Calculations on a (110) slab of La3AgO6 (lanthanum silver oxide) [P2/m, No. 10] (9.5 Å film) with r²SCAN+D3(BJ)-ATM yield a calculated lowest direct band-gap energy E_dir of 1.409 eV.
Calculations on the (001) surface of Na3ScF6 [P21/c] (12.2 Å film) with HSE yield a calculated lowest direct band-gap energy E_dir of 8.215 eV.
Calculations on the (010) surface of NaAuSe2 [P21/c] (12.5 Å film) with HSE12s+SOC yield a calculated lowest direct band-gap energy E_dir of 0.713 eV.
Calculations on the (11-20) surface of Y2ScN3 [P-3m1] (8.4 Å film) with GGA-PBEsol (remark: doubtful: the gap is so narrow that the bands may be crossed or inverted) yield a calculated lowest direct band-gap energy E_dir of 0.128 eV.
Calculations on a (010) slab of KCN [Cc, No. 9] (10.9 Å film) with HSE yield a calculated lowest direct band-gap energy E_dir of 6.537 eV.
Calculations on TlCuZrSe3 (thallium copper zirconium selenide) [Cmcm, No. 63] with GGA-PBEsol yield a calculated lowest direct band-gap energy E_dir of 0.236 eV.
In experiments on bulk Lu2O3 (cubic, Ia-3), the band gap is 5.8 eV. With HSE, we obtain for a (0001) slab of Lu2O3 (lutetium oxide) [R-3c, No. 167] (4.9 Å film) a calculated lowest direct band-gap energy E_dir of 3.552 eV.
With HSE, we obtain for the (11-20) surface of Ca2Cu2PAs [P-6m2] (8.1 Å film) a calculated lowest direct band-gap energy E_dir of 1.353 eV.